Simulation summary

According to rev-vdW-DF2, the dissociation of adsorbed SiF(CH3)2 into adsorbed Si(CH3)2 and F on Pt(111) has a breaking Si-F bond distance at the TS of 2.64 Å, a TS imaginary mode frequency with a frozen slab (absolute value) of 111 cm⁻¹, a transition-state net Bader charge of the adsorbate of 0.45 e and a zero-point energy correction to the forward activation energy of -0.05 eV.